Calculated properties

Task: estimate the DFT-PBEsol result for the band of the O-H stretch of hydrogen-bonded OH bonded to Si (the higher in wavenumber of 2 such; one mode per cell) at the reacting site after the step O-H* + Mo(NtBu)2(NMe2)2 → O-Mo(NtBu)2(NMe2)* + HNMe2 on hydroxylated (101) face of α-cristobalite SiO<sub>2</sub> with 4.9 OH nm⁻² present as single silanols (lateral cell size 1.6 nm²) (remark: the product may have lower forms).
Answer: average length of the stretching bonds 0.992 angstrom

Q: What does r²SCAN+rVV10 give for the band of the Si-H stretch of SiH bonded to Si (one mode per cell) at the reacting site after the step SiH3* → SiH* + H2(g) (at two bonded surface atoms (Si-SiH3 and Si-H)) on otherwise H-covered Si(110) (1.3 nm² cell) (remark: the product may have lower forms)?
A: The average length of the stretching bonds is 1.523 angstrom and the Cartesian interatomic force constant along the bond is 14.2 eV/Å².